Calculated properties

| Crystal | Symmetry | System | Functional | Calculated band gap [eV] |
|---|---|---|---|---|
| Ga2Al3P5 | R3m | at 4 GPa | AM05 | 1.3 |
| TaNbAs2 | Pc | - | HSE | 0.0 |